DFT results

crystal & symmetry & functional & remark & result \\
\hline
YMg(110)/ScPdSb(100), fit 3 & - & r2SCAN+rVV10 & this method failed a lab check: work of separation & ideal work of separation 1.92 J m-2 \\
amorphous Si2Ta2O9 on 4H-SiC & - & r²SCAN & a learned potential made the glass & density ρ of the insulating film 4.57 g/cm3; insulator ε$_{∞}$ 2.94 \\
lanthanum oxyfluoride (001) on a zinc diselenide (100) substrate & - & r2SCAN+rVV10 with HSE06 band edges & - & valence-band edge of LaOF above that of ZnSe$_{2}$ -2.29 eV; conduction-band edge of LaOF above that of ZnSe$_{2}$ 2.46 eV \\
cubic cadmium sulfide (110)/InGaP$_{2}$(100) [zincblende (110)] & - & r2SCAN+rVV10 & - & ideal work of separation 1.50 J m-2; shortest interfacial contact distance 2.35 Å; dipole-induced potential shift at the interface -0.122 eV \\
Pca21 Bi2MoO6(120) on P3221 SiO2(10-10) & - & r2SCAN+rVV10 with HSE06 band edges & - & valence-band edge of Bi$_{2}$MoO$_{6}$ above that of SiO$_{2}$ 1.03 eV; conduction-band edge of Bi$_{2}$MoO$_{6}$ above that of SiO$_{2}$ -3.79 eV \\
rhombohedral lanthanum aluminate (11$\bar{2}$0) contacted by potassium(110) & - & r2SCAN+rVV10 with HSE06 band edges & this method failed a lab check: a barrier's change between two metals on one substrate & n-SBH 0.494 eV; p-SBH 4.75 eV \\
P-4m2 HgCdTe2(100) [zincblende (110)] on F-43m ZnS(110) & - & r2SCAN+rVV10 with HSE06 band edges & - & valence-band edge of HgCdTe$_{2}$ above that of ZnS 1.26 eV; conduction-band edge of HgCdTe$_{2}$ above that of ZnS -1.71 eV \\
TiGa$_{3}$(101)/tin dioxide (101) & - & r2SCAN+rVV10 & - & shortest interfacial contact distance 1.82 Å; dipole-induced potential shift at the interface -1.07 eV \\
I4/mcm Ta2Ni(110) on Fd-3m C(111) & - & r2SCAN+rVV10 with HSE06 band edges & this method failed a lab check: a barrier's change between two metals on one substrate & n-SBH 4.14 eV; p-SBH 1.17 eV \\
tantalum dioxide (110)/zinc diphosphide (001) & - & r2SCAN+rVV10 & - & shortest interfacial contact distance 1.66 Å; dipole-induced potential shift at the interface -0.800 eV \\
boron arsenide (110) on a copper gallium telluride (110) substrate & - & r2SCAN+rVV10 with HSE06 band edges & - & valence-band edge of BAs above that of CuGaTe$_{2}$ 0.110 eV; conduction-band edge of BAs above that of CuGaTe$_{2}$ 0.664 eV \\
AuSn(0001)/Sb$_{2}$AsS$_{2}$(20$\bar{1}$) & - & r2SCAN+rVV10 & - & shortest interfacial contact distance 2.55 Å; dipole-induced potential shift at the interface -0.0563 eV \\
monoclinic Mn$_{3}$FeP$_{4}$ & Pm & r²SCAN & - & shear modulus 123 GPa; Young's modulus of elasticity 280 GPa \\
Pnma MoGe2(101) on F-43m CdS(110) & - & r2SCAN+rVV10 & - & shortest interfacial contact distance 2.33 Å; dipole-induced potential shift at the interface -0.315 eV \\
tetragonal Ba$_{2}$CuO$_{2}$Se & P4/mmm & HSE06 & - & calculated electronic band gap 1.31 eV \\
Ge$_{4}$As$_{2}$Te$_{7}$(0001) on a tungsten diselenide (0001) substrate & - & r2SCAN+rVV10 with HSE06 band edges & - & valence-band edge of Ge$_{4}$As$_{2}$Te$_{7}$ above that of WSe$_{2}$ 0.355 eV; conduction-band edge of Ge$_{4}$As$_{2}$Te$_{7}$ above that of WSe$_{2}$ -0.896 eV \\
molybdenum trioxide (100)/Gd$_{3}$NbO$_{7}$(010) & - & r2SCAN+rVV10 & - & ideal work of separation 1.08 J m-2; shortest interfacial contact distance 1.82 Å; dipole-induced potential shift at the interface 1.45 eV \\
yttrium orthosilicate (001) covered by gold(111) & - & r2SCAN+rVV10 & - & interface spacing 2.41 Å \\
MgAl$_{2}$Se$_{4}$(0001)/zinc oxide (0001)A & - & r2SCAN+rVV10 & - & ideal work of separation 0.819 J m-2; shortest interfacial contact distance 1.81 Å; dipole-induced potential shift at the interface -0.415 eV \\
neodymium phosphate (010) on a silicon(110) substrate & - & r2SCAN+rVV10 with HSE06 band edges & 4f levels left out & valence-band edge of NdPO$_{4}$ above that of Si -3.66 eV; conduction-band edge of NdPO$_{4}$ above that of Si 2.74 eV \\
hafnium disulfide (0001) on an aluminum niobate (20$\bar{1}$) substrate, fit 3 & - & r2SCAN+rVV10 with HSE06 band edges & - & valence-band edge of HfS$_{2}$ above that of AlNbO$_{4}$ -0.0398 eV; conduction-band edge of HfS$_{2}$ above that of AlNbO$_{4}$ -3.31 eV \\
rock salt magnesium selenide & - & derived from HSE06 and from an estimate of the branch point (r2SCAN) & - & shifted charge neutrality level (CNL) relative to the CBM -0.915 eV \\
aluminum(111)/rubidium sulfide (111) & - & r2SCAN+rVV10 & - & shortest interfacial contact distance 2.45 Å; dipole-induced potential shift at the interface 3.70 eV \\
HfS3 on WSeTe & - & r2SCAN+rVV10 with HSE06 band edges & unreliable, as it has next to no gap; this method failed a lab check: barrier for holes & valence-band edge of WSeTe above that of HfS$_{3}$ 1.84 eV \\
P4/nmm HfSiS(001) on P63/mmc LiNbO2(0001) & - & r2SCAN+rVV10 with HSE06 band edges & this method failed a lab check: a barrier's change between two metals on one substrate & n-SBH 2.18 eV; p-SBH 0.179 eV \\
Fm-3m ErAs(100) on P63/mmc InGaO3(0001), fit 2 & - & r2SCAN+rVV10 & this method failed a lab check: work of separation & ideal work of separation 1.26 J m-2 \\
niobium diantimonide (10$\bar{1}$)/Ta$_{2}$Ni(101) & - & r2SCAN+rVV10 & - & ideal work of separation 3.26 J m-2; shortest interfacial contact distance 2.35 Å; Φ(NbSb$_{2}$) − Φ(Ta$_{2}$Ni) 0.873 eV \\
magnesium diboride (0001)/zirconium molybdate (001), fit 2 & - & r2SCAN+rVV10 & this method failed a lab check: work of separation & ideal work of separation 2.77 J m-2 \\
tantalum nitride (10$\bar{1}$0) (P$\bar{6}$m2)/osmium diphosphide (101), fit 2 & - & r2SCAN+rVV10 & this method failed a lab check: work of separation & ideal work of separation 2.60 J m-2 \\
hafnium ditelluride (0001)/Ru$_{4}$Si$_{3}$(001) & - & r2SCAN+rVV10 & - & ideal work of separation 0.830 J m-2; shortest interfacial contact distance 2.72 Å; Φ(HfTe$_{2}$) − Φ(Ru$_{4}$Si$_{3}$) 0.235 eV \\
anatase-structured titanium dioxide (101) covered by tantalum(110) & - & r2SCAN+rVV10 & this method failed a lab check: a work of adhesion's change between two substrates & ideal work of separation 2.22 J m-2; work of adhesion (limited to the metal's work of cohesion) 2.22 J m-2; equilibrium contact angle 103 ° \\
P6422 TaSi2(10-10) on F-43m AlAs(110) & - & r2SCAN+rVV10 & - & shortest interfacial contact distance 2.46 Å; dipole-induced potential shift at the interface -0.934 eV \\